DFT results

* Sc-substituted polar orthorhombic Hf0.5Zr0.5O2 with Sc on 6.25% of cation sites and 1.56% of the O sites vacant to compensate it, (001)-oriented film at 0% biaxial strain, single Hf15Zr15Sc2O63 special quasirandom structure: r²SCAN+rVV10 mean Born effective charge of Sc 3.92 e, mean Born effective charge of Hf 5.21 e, mean Born effective charge of Zr 5.30 e, mean Born effective charge of O -2.63 e